{"compound": "hexagonal Mg3In(10-10)", "space_group": "P6_3/mmc", "method": "r²SCAN+rVV10", "surface energy σ [J/m2]": 0.72}
{"compound": "monoclinic BaAs2P", "space_group": "C2/m", "system": "carriers: holes", "method": "HSE06 with spin-orbit coupling where it matters, at 300 K", "HSE06 density-of-states hole mass mdh [m0]": 0.54}
{"compound": "HgNiO2", "space_group": "R-3m", "method": "r2SCAN", "heat of formation [eV atom⁻¹]": -0.78}
{"compound": "Na2Hg2Se3", "space_group": "C2/c", "method": "r2SCAN", "cell volume per atom [Å³ per atom]": 27.1}
{"compound": "tetragonal Y3Si6N11", "space_group": "P4bm", "method": "HSE06", "net magnetization [Bohr magnetons per atom]": 0.00}
{"compound": "siliceous ferrierite (silicon dioxide)", "space_group": "Immm", "system": "neutral vacant silicon site", "method": "r2SCAN", "change in net magnetic moment per vacancy [μB]": 0.00}
{"compound": "ZrTa2N", "space_group": "P4/nmm", "system": "(001) surface, slab: large", "method": "RPBE", "DFT-RPBE adsorption energy E_ads of O [eV]": -0.43}
{"compound": "tetragonal RuBe3(1 1 2)", "space_group": "I4/mmm", "method": "RPBE", "DFT-RPBE adsorption energy E_ads of H [eV]": -0.52, "DFT-RPBE OH adsorption energy [eV]": -0.98, "ΔE(*H) − ΔE(*OH) (GGA-RPBE) [eV]": 0.46}
{"compound": "tetragonal Ta5Mo", "space_group": "P4/mmm", "method": "LDA", "ρ [g cm⁻³]": 16.50, "E_hull (compound itself excluded from the hull) [meV per atom]": 7, "DOS(EF) [per eV per atom]": 1.06}
{"compound": "rhombohedral NaBa3SbO6(11-20)", "space_group": "R-3c", "method": "r2SCAN", "surface energy σ [J/m2]": 0.85}
{"compound": "PoO2", "space_group": "Pbca", "system": "(001) surface", "method": "r2SCAN", "IP [eV]": 5.82}
{"compound": "defect chalcopyrite manganese thiogallate", "method": "r2SCAN", "ρ [g cm⁻³]": 3.50, "E_hull (compound itself excluded from the hull) [meV per atom]": -17, "cohesive energy of the solid [eV atom⁻¹]": 3.87, "experiment": "MnGa2S4 (α, C2/c): density = 3.6 g/cm³ (X-ray density)"}
{"compound": "tetragonal TaPd(0 0 1)", "space_group": "P4/nmm", "method": "PBEsol", "WF [eV]": 4.98}
{"compound": "wurtzite-derived manganese germanium nitride", "system": "interstitial silicon", "method": "r2SCAN", "change in cell volume induced by one extra silicon atom [Å3]": 19.6, "Δμ_tot of the cell upon incorporation of a single Si atom [μB]": 0.00}
{"compound": "Sr2CaWO6", "space_group": "Pmmn", "method": "HSE06 with spin-orbit coupling where it matters, at 300 K", "n-type DOS effective mass md* at the HSE06 level [m0]": 3.10}
{"compound": "rhombohedral Y3Pd2(0001)", "space_group": "R-3", "method": "r²SCAN+rVV10", "WF [eV]": 3.25}